Simulation summary

O vacancy near the interface between amorphous Al2O3 and bixbyite In2O3(001), Al2O3 on top, 5.2 Å from interface 1 in a-Al2O3, coordinated by 3 Al by HISS (remark: one site in one model; shallow levels aren't counted; the defect moves or rebonds away from this site; a nearby site is lower; a lower state of another sort isn't counted; a lower structure may be missing) -> stable charge with the Fermi level at the VBM of bixbyite In2O3 2 e, stable charge with the Fermi level at the CBM of bixbyite In2O3 1 e